{"compound": "Al₃PAsSb", "space_group": "Cm", "system": "+6.75% shear strain between [010] and [001]", "method": "vdW-DF-cx", "computed band gap [eV]": 0.46}
{"compound": "SrInGaSnO₆", "space_group": "R3", "system": "on the lattice of SrAlInSnO6", "method": "evGW0@r²SCAN", "computed minimum direct energy gap [eV]": 4.071}
{"compound": "HgInSe", "space_group": "P-6m2", "method": "DFT-PBEsol", "mean atomic volume [Å3/atom]": 30.8}
{"compound": "Ba₂SnPbO₆", "space_group": "C2/m", "method": "HSEsol", "mean atomic volume [Å3/atom]": 14.4}
{"compound": "MgZn₂O₃", "space_group": "I-4m2", "system": "-1.5% biaxial strain in the (110) plane", "method": "PET-MAD-S 1.6 (machine-learned potential)", "average κ_L at 300 K [W/m-K]": 35.45, "basal-plane (⊥ c) lattice thermal conductivity at T = 300 K [W/m-K]": 39.55, "mean phonon thermal conductivity κ_ph at 300 K, excluding phonon-isotope scattering [W/m-K]": 38.56}
{"compound": "Fr2AgInCl6", "space_group": "Fm-3m", "method": "DFT-PBEsol", "Hill-averaged shear modulus G_H [GPa]": 11.85, "E_VRH [GPa]": 31.67, "elastic stiffness coefficient c11 [GPa]": 47.19, "elastic stiffness coefficient c12 [GPa]": 24.56, "elastic stiffness coefficient c44 [GPa]": 12.23, "VRH Poisson's ratio": 0.336}
{"compound": "Mg₃Pb₄S₇", "space_group": "R-3m", "system": "+0.75% uniaxial strain along [0001]", "method": "DFT (r2SCAN)", "mean atomic volume [Å3/atom]": 22.7}
{"compound": "Ti₂Ta₅Hf", "space_group": "I4/mmm", "method": "optB88-vdW", "mean atomic volume [Å3/atom]": 18.2}
{"compound": "In₂Si", "space_group": "I4/mcm", "system": "on the lattice of In2Al", "method": "DFT (r2SCAN)", "density of states within about 0.2 eV of the Fermi energy [states/eV per atom]": 0.394, "Drude ħω_p (rms average over x, y and z) [eV]": 8.700, "Drude ħω_p (ab-plane component) [eV]": 8.260, "Drude plasma frequency for light polarized along c [eV]": 9.519, "direction-averaged ρλ [10⁻¹⁶ Ω m²]": 8.491, "ρλ perpendicular to the c-axis [10⁻¹⁶ Ω m²]": 9.157}
{"compound": "CuMgZnAlTe4", "space_group": "I-4", "method": "r²SCAN+D4", "harmonic mean of the directional hole effective masses [m₀]": 0.410, "Γ-point frequency of the computational cell's topmost phonon branch [cm-1]": 305.1}
{"compound": "MgNb₂B₆", "space_group": "P6/mmm", "method": "DFT-PBEsol", "ΔH_f [eV per atom]": -0.63}
{"compound": "Al₃Se₂S₂", "space_group": "C2/m", "method": "hybrid DFT (HSE06)", "computed band gap [eV]": 0.00}
{"compound": "LaNiBN", "space_group": "P4/nmm", "method": "mBEEF", "remark": "doubtful: it includes the strain energy of another functional's geometry", "ΔH_f [eV per atom]": -1.01}
{"compound": "Cs₂Li₄Br₅Cl", "space_group": "I-42m", "method": "TM", "mean atomic volume [Å3/atom]": 27.9}
{"compound": "Fe₆ZnGe", "space_group": "P4/mmm", "system": "-0.8% biaxial strain in the (001) plane", "method": "DFT (LDA)", "density of states within about 0.2 eV of the Fermi energy [states/eV per atom]": 0.699, "spin polarization near the Fermi level [%]": -1.52, "maximum site-projected spin moment [Bohr magnetons]": 2.330}
{"compound": "NaSbSe2", "space_group": "R-3m", "method": "PET-OMat-S (machine-learned potential)", "min. optical phonon freq. at Γ (imag. as negative) [cm-1]": 60.78}
{"compound": "NaLi₂AcP₂", "space_group": "P-3m1", "method": "DFT (LDA)", "remark": "doubtful", "low-frequency dielectric constant": 24.4}
{"compound": "BaCaAgBi", "space_group": "F-43m", "method": "GW (G0W0@HSE06)", "computed minimum direct energy gap [eV]": 0.680}
{"compound": "In6P3Sb2As", "space_group": "C2/m", "method": "PET-OMat-S (machine-learned potential)", "Hill-averaged shear modulus G_H [GPa]": 23.12, "E_VRH [GPa]": 61.03, "Γ-point frequency of the computational cell's topmost phonon branch [cm-1]": 221.3, "ΔH_mix relative to In₂PSb (C2/m) and In₂PAs (C2/m) [meV/atom]": 9.050, "VRH Poisson's ratio": 0.320, "speed of sound (longitudinal, polycrystalline) [km/s]": 3.723}
{"compound": "La₂PdCu", "space_group": "Amm2", "method": "DFT (r2SCAN)", "remark": "without LO-TO splitting", "highest Γ-point phonon frequency [cm-1]": 121}
{"compound": "Ba2SrMg2Sb4", "space_group": "C2/m", "system": "on the lattice of Ba2SrMg2As4", "method": "DFT (r2SCAN)", "min. optical phonon freq. at Γ (imag. as negative) [cm-1]": 74.33}
{"compound": "YInGa₂N₄", "space_group": "I-4", "system": "-3.6% biaxial strain in the (001) plane, other dimensions held", "method": "hybrid DFT (HSE06)", "computed minimum direct energy gap [eV]": 3.104}
{"compound": "CsInO2", "space_group": "R-3m", "method": "DFT (r2SCAN)", "low-frequency dielectric constant": 13.5}
{"compound": "Ir₂NiGa", "space_group": "P4/mmm", "method": "DFT-PBEsol", "density of states within about 0.2 eV of the Fermi energy [states/eV per atom]": 0.761, "average band velocity magnitude at E_F [10⁵ m/s]": 3.400, "Hill-averaged shear modulus G_H [GPa]": 92.29, "E_VRH [GPa]": 249.2, "elastic stiffness coefficient c11 [GPa]": 469.0, "elastic stiffness coefficient c12 [GPa]": 114.0}